DFT results

[LAK] InGa2As3 (I-4m2), ε_biax = +1.6% in the (001) plane, all other strains zero: computed direct band gap = 0.766 eV
[r2SCAN] SnSiO4 (R-3m): computed direct band gap = 3.552 eV
[WC] ScCl3, freestanding sheet: computed direct band gap = 3.957 eV
[WC] GaN, ε_biax = +2.4% in the (11-20) plane, all other strains zero: computed direct band gap = 1.222 eV [measured: unstrained GaN (P63mc): band gap = 3.3 eV (0 K, direct)]
[r2SCANh] YSc2AlN4 (P2/m): computed direct band gap = 1.259 eV
[r2SCAN] ordered Mg0.2Zn0.8S (R3m): computed direct band gap = 2.830 eV
[HSE06@PBE] Al3BN4 (Pm), at 4 GPa: computed direct band gap = 5.682 eV
[PBE0] ordered InTe0.5S0.5 (Fmmm), +1.6% strain along [001], no Poisson relaxation: computed direct band gap = 1.005 eV
[HSE06] ScTaO4 (I-4m2): computed direct band gap = 4.401 eV
[HSE06@PBE] WMoSTe3 (P3m1), -1% uniaxial strain along [1-100]: computed direct band gap = 1.166 eV
[HSE06@PBE] PbZnSe2 (Cm): computed direct band gap = 1.582 eV
[GW (G0W0@PBE)] Cs2NaYF6 (Fm-3m): computed direct band gap = 10.93 eV
[PW91] Y2InN3 (P-3m1): computed direct band gap = 1.938 eV
[PBE] CdSbAlS4 (I-4): computed direct band gap = 1.496 eV
[r2SCAN+D3(BJ)] ordered In0.75Ga0.25Se (P3m1), [0001] axis strained uniaxially by -0.5%: computed direct band gap = 0.695 eV
[LDA] antifluorite Na2S (Fm-3m): computed direct band gap = 2.534 eV
[PBE0] ordered Zr0.25Ti0.75O2 (Cmmm), applied [100]–[010] shear of +1.5%: computed direct band gap = 4.501 eV
[GLLB-SC] CdPbSSe (R3m), ε_biax = +1.5% in the (11-20) plane, all other strains zero: computed direct band gap = 1.631 eV
[LDA] Ba3BPO3 (P63/mmc), +2% biaxial strain in the (0001) plane, other dimensions held: computed direct band gap = 1.538 eV
[HSE06] AgBr, freestanding sheet, in the AgI lattice: computed direct band gap = 3.095 eV
[LDA] ordered SnS1.5Se0.5 (P3m1): computed direct band gap = 1.114 eV
[PBE0@PBE] GeSi2O6 (C222): computed direct band gap = 7.374 eV
[PBE0@PBE] ordered GaP0.375As0.375Sb0.25 (Pm) (remark: doubtful: a single step from semilocal orbitals may not be sound here): computed direct band gap = 1.481 eV
[mBJ] Y3AlO6 (R3): computed direct band gap = 6.150 eV
[rSCAN] RbCdCl3 (P63mc): computed direct band gap = 4.014 eV
[LDA] SnO2 (P3121), ε_biax = +1% in the (10-10) plane, all other strains zero: computed direct band gap = 1.395 eV [measured: unstrained SnO2 (rutile, P42/mnm): band gap = 3.7 eV]
[PBE0] CdAl2SnO6 (P-3m1), ε_biax = +1.5% in the (0001) plane, all other strains zero: computed direct band gap = 1.021 eV
[GW (G0W0@PBE)] H2YGaO4 (Pm): computed direct band gap = 5.083 eV
[PBE0@PBE] SrO (P4/nmm): computed direct band gap = 5.673 eV [measured: SrO (phase not stated): smallest direct gap = 5.79 eV (2 K, at X)]
[PBE] B2NP (R3m), (0001) biaxial strain, ε = -2% (remark: doubtful: the gap is so narrow that the bands may be crossed or inverted): computed direct band gap = 1.490 eV
[LAK] PbSe, freestanding sheet: computed direct band gap = 1.980 eV
[HSE06+D3(BJ)] GaBNAs (P-6m2), at 0.5 GPa: computed direct band gap = 0.362 eV